Computed values

Crystal & Method & Remark & Ledge-diffusion hop rate per path along the step bottom at 25 °C [s⁻¹] & Ledge-diffusion hop rate per path along the step bottom at 100 °C [s⁻¹] & Ledge-diffusion hop rate per path along the step bottom at 250 °C [s⁻¹] & Ledge-diffusion hop rate per path along the step bottom at 400 °C [s⁻¹] \\
\hline
lone Ti adatom at a square-microfaceted A step on Al(111) & transition-state theory on r²SCAN+rVV10 & this method missed its lab check on barriers; the adatom is metastable, as it's lower once it enters or rearranges the surface & 1e+06 & 2.2e+07 & 7.1e+08 & 4.9e+09 \\